Computed values

Calculations on the gas-phase dissociative electron attachment e⁻ + Si(GeH3)(OMe)3 → Si(OMe)3⁻ + GeH3 with B2GP-PLYP-D3(BJ)//ωB97X-D3(BJ) (remark: not checked against measurements) yield a thermochemical threshold energy at 0 K of 2.04 eV. With HSE06 on r2SCAN geometries, we obtain for an O atom (bonded to 2 In, 1 Ga and 1 Zn at 1.81 to 2.45 Å) in a-InGaZnO4 (cooling rate 270 K/ps) (pristine, quenched model 5) (remark: such values missed their lab check; a learned potential made the glass) a quadrupole coupling C_Q of ¹⁷O of 2.60 MHz. Calculations on the reaction Y* + 3 F* + 3 CH3OH(g) → Y vacancy + Y(OCH3)3(g) + 3 HF(g) at a top Y atom (originally bonded to 8 F) on (010) YF3 (surface area of 1.66 nm² per cell) with ωB97M-V//r2SCAN+rVV10 (remark: r2SCAN+rVV10 missed its lab check on which materials etch) yield an overall reaction energy per atom removed of 8.39 eV. With transition-state theory on RPBE//r2SCAN+rVV10, we obtain for the etch step (*CH2)(*O)2SiF + HF(g) + H2O(g) → (*CH2)(*O)SiF2 + *OH + H2O(g) (HF breaking the Si-O back bond, with H2O as the proton's relay; CH2 in place of one of the site's O neighbours) on (101)-oriented α-cristobalite SiO2 with 4.9 single surface silanol groups per square nanometer (simulation cell of 1.63 nm²) (remark: r2SCAN+rVV10 missed its lab check on barriers; the products lie above the transition state) a log10 of the rate constant of crossing the barrier in s⁻¹ (from the adsorbed state, 25 °C) of -20.7, a log10 of the rate constant of crossing the barrier in s⁻¹ (from the adsorbed state, 250 °C) of -7.2 and a log10 of the rate constant of crossing the barrier in s⁻¹ (from the adsorbed state, 600 °C) of -0.1.